{"compound": "vacancy of Se beside a vacancy of Se across the layer in free-standing monolayer SnSe (puckered)", "method": "r²SCAN+rVV10", "remark": "such values missed their lab check", "transition level above valence band (0/-1) [eV]": 0.93, "transition level below conduction band (0/-1) [eV]": 0.46, "transition level relative to the vacuum level (0/-1) [eV]": -3.72}
{"compound": "copper interstitial in amorphous CaMgSi2O6", "system": "average of the lowest-energy sites of the cells", "method": "r²SCAN", "remark": "not checked against measurements; a learned potential made the glass", "transition level above valence band (+2/+1) [eV]": 1.08, "transition level above valence band (+1/-1) [eV]": 3.60}
{"compound": "cubic Y2O3", "space_group": "Ia-3", "system": "vacancy of O next to a vacancy of Y, in its lowest form at each charge", "method": "r²SCAN", "remark": "its two charges lie on unlike sites or axes; not checked against measurements", "transition level above valence band (-1/-2) [eV]": 3.57, "pressure coefficient of the transition level's height above the valence band (-1/-2) [meV/GPa]": 17, "pressure coefficient of the transition level's depth below the conduction band (-1/-2) [meV/GPa]": 11}
{"compound": "ScAl7N8", "space_group": "Cm", "system": "P_i, alloy with ordered site occupancies", "method": "DD-RSH-CAM", "remark": "a lower state may be missing; the guest may have taken a host atom's site; this method missed its lab check", "transition level above valence band (-1/-3) [eV]": 5.54, "transition level below conduction band (-1/-3) [eV]": 0.47}
{"compound": "α-Al2O3", "space_group": "R-3c", "system": "Ru on Al's site, net spin 2 μB at charge +1 and 1 μB at charge 0", "method": "r²SCAN", "remark": "this method missed its lab check", "transition level above valence band (+1/0) [eV]": 2.17, "transition level below conduction band (+1/0) [eV]": 4.98}
{"compound": "Au adsorbed on free-standing monolayer 1T-HfSe2", "method": "dielectric-dependent range-separated hybrid r²SCAN", "remark": "such values missed their lab check", "transition level above valence band (+1/0) [eV]": 1.47, "transition level below conduction band (+1/0) [eV]": 0.58, "transition level relative to the vacuum level (+1/0) [eV]": -5.02, "transition level above valence band (0/-1) [eV]": 1.58, "transition level below conduction band (0/-1) [eV]": 0.47, "transition level relative to the vacuum level (0/-1) [eV]": -4.91}
{"compound": "alpha-Si3N4", "space_group": "P31c", "system": "S on N's site, on the 6c site with 3 Si neighbours at a mean 1.73 Å", "method": "DD-RSH-CAM", "remark": "a charge may not be stable; the carriers may be the host's own; this method missed its lab check", "transition level above valence band (-3/-4) [eV]": 7.06, "transition level below conduction band (-3/-4) [eV]": 0.19}
{"compound": "Ni_W point defect in suspended monolayer 2H-WSe2", "method": "rev-vdW-DF2", "remark": "such values missed their lab check", "transition level above valence band (-1/-2) [eV]": 1.89, "transition level below conduction band (-1/-2) [eV]": -0.29, "transition level relative to the vacuum level (-1/-2) [eV]": -3.42}
{"compound": "zinc-blende InP", "space_group": "F-43m", "system": "B on In's site next to interstitial H, in its lowest form at each charge", "method": "DD-r²SCAN", "transition level above valence band (+1/-1) [eV]": 1.02, "pressure coefficient of the transition level's height above the valence band (+1/-1) [meV/GPa]": -28, "pressure coefficient of the transition level's depth below the conduction band (+1/-1) [meV/GPa]": 116}
{"compound": "C", "space_group": "Fd-3m", "system": "interstitial Cu", "method": "DD-RSH-CAM", "remark": "a lower state may be missing; less sure for a partly filled d or f shell; this method missed its lab check", "transition level above valence band (+1/0) [eV]": 3.58, "transition level below conduction band (+1/0) [eV]": 1.98, "transition level above valence band (0/-2) [eV]": 4.51, "transition level below conduction band (0/-2) [eV]": 1.05}
{"compound": "hafnium zirconate", "space_group": "Pc", "system": "N_O–C_O complex, atomically ordered alloy, global-minimum geometry for each charge state q", "method": "HSE", "remark": "not checked against measurements", "transition level above valence band (+1/0) [eV]": 3.60, "pressure coefficient of the transition level's height above the valence band (+1/0) [meV/GPa]": -15, "pressure coefficient of the transition level's depth below the conduction band (+1/0) [meV/GPa]": 26}
{"compound": "4H-SiC", "space_group": "P63mc", "system": "Pt on Si's site, on the 2b site with 4 C neighbours at a mean 1.89 Å", "method": "r²SCAN with HSE06 band edges", "remark": "spin-orbit coupling matters here, and is left out; less sure for a partly filled d or f shell; the host's gap may be too narrow", "transition level above valence band (-1/-2) [eV]": 2.83, "transition level below conduction band (-1/-2) [eV]": 0.31}
{"compound": "vanadium on W's site beside C on S's site in free-standing monolayer 2H-WS2", "method": "r²SCAN+rVV10", "remark": "such values missed their lab check", "transition level above valence band (+1/0) [eV]": -0.17, "transition level below conduction band (+1/0) [eV]": 2.15, "transition level relative to the vacuum level (+1/0) [eV]": -6.12, "transition level above valence band (0/-1) [eV]": 0.79, "transition level below conduction band (0/-1) [eV]": 1.18, "transition level relative to the vacuum level (0/-1) [eV]": -5.16}
{"compound": "diamond cubic Si", "space_group": "Fd-3m", "system": "interstitial Re, in its lowest form at each charge", "method": "HSE", "transition level above valence band (0/-1) [eV]": 1.08, "pressure coefficient of the transition level's height above the valence band (0/-1) [meV/GPa]": -12, "pressure coefficient of the transition level's depth below the conduction band (0/-1) [meV/GPa]": -6, "observed": "Si (Fd-3m): defect level below the conduction band = 0.07 eV (for Re, acceptor, interstitial, DLTS)"}
{"compound": "cuprite dicopper oxide", "system": "F_O", "method": "HSE", "remark": "spin-orbit coupling matters here, and is left out; a charge may not be stable; this method missed its lab check", "transition level above valence band (+1/0) [eV]": 0.75, "transition level below conduction band (+1/0) [eV]": 1.29, "transition level above valence band (0/-1) [eV]": 0.76, "transition level below conduction band (0/-1) [eV]": 1.27}
{"compound": "monoclinic hafnium dioxide", "space_group": "P21/c", "system": "N_i", "method": "r²SCAN with HSE06 band edges", "remark": "a lower state may be missing; the guest may have taken a host atom's site; the host's gap may be too narrow", "transition level above valence band (-1/-3) [eV]": 3.39, "transition level below conduction band (-1/-3) [eV]": 2.30}
{"compound": "indium gallium zinc oxide", "space_group": "P2/m", "system": "Vac_Zn–Vac_O complex, with an ordered cation distribution, O site with local environment 2 Ga + 2 Zn, mean neighbour distance 1.99 Å, net spin moment 0 μB when the charge is +2 and 1 μB when it is +1, in a metastable geometry when it is +2", "method": "HSE", "remark": "may be a broken-symmetry spin state; one charge is never the lowest (negative U)", "transition level above valence band (+2/+1) [eV]": 0.34, "transition level below conduction band (+2/+1) [eV]": 2.68}
{"compound": "B4 zinc monoxide", "system": "F_O", "method": "r²SCAN with HSE06 band edges + a hydrogenic model with r²SCAN's band mass", "remark": "the host's gap may be too narrow; this method missed its lab check", "transition level above valence band (+1/0) [eV]": 2.51, "transition level below conduction band (+1/0) [eV]": 0.03}
{"compound": "beta-Ga2O3", "space_group": "C2/m", "system": "Cl on O's site, on the 4i site with 3 Ga neighbours at a mean 1.91 Å", "method": "DD-RSH-CAM + a hydrogenic model with r²SCAN's band mass", "remark": "the host's gap may be too wide; this method missed its lab check", "transition level above valence band (+1/0) [eV]": 5.71, "transition level below conduction band (+1/0) [eV]": 0.03}
{"compound": "wurtzite beryllium monoxide", "system": "Ni_Be", "method": "G0W0 from r²SCAN + r²SCAN relaxation energies", "remark": "less sure for a partly filled d or f shell; the host's gap may be too narrow; not converged with the cell's size; not checked against measurements", "transition level above valence band (-1/-2) [eV]": 9.02}
{"compound": "titanium atom replacing sulfur in a free-standing 1T-SnS2 monolayer", "method": "dielectric-dependent range-separated hybrid r²SCAN", "remark": "the same atoms are lower as another defect; an unsure charge correction; such values missed their lab check", "transition level above valence band (+2/+1) [eV]": 1.24, "transition level below conduction band (+2/+1) [eV]": 2.34, "transition level relative to the vacuum level (+2/+1) [eV]": -6.78}
{"compound": "zinc-blende BP", "space_group": "F-43m", "system": "Cu on B's site", "method": "DD-RSH-CAM", "remark": "less sure for a partly filled d or f shell; this method missed its lab check", "transition level above valence band (+1/0) [eV]": 0.38, "transition level below conduction band (+1/0) [eV]": 1.57, "transition level above valence band (0/-1) [eV]": 0.81, "transition level below conduction band (0/-1) [eV]": 1.15, "transition level above valence band (-1/-2) [eV]": 1.60, "transition level below conduction band (-1/-2) [eV]": 0.35}
{"compound": "normal spinel magnesium aluminium oxide", "system": "Mo_Mg", "method": "HSE", "remark": "less sure for a partly filled d or f shell; the host's gap may be too narrow", "transition level above valence band (+4/+3) [eV]": 1.15, "transition level below conduction band (+4/+3) [eV]": 6.03, "transition level above valence band (+3/+2) [eV]": 1.59, "transition level below conduction band (+3/+2) [eV]": 5.59, "transition level above valence band (+2/+1) [eV]": 3.98, "transition level below conduction band (+2/+1) [eV]": 3.20}
{"compound": "Ir on Mo's site in free-standing monolayer 2H-MoS2", "method": "r²SCAN+rVV10 + SOC", "remark": "such values missed their lab check", "transition level above valence band (0/-1) [eV]": 1.44, "transition level below conduction band (0/-1) [eV]": 0.29, "transition level relative to the vacuum level (0/-1) [eV]": -4.68}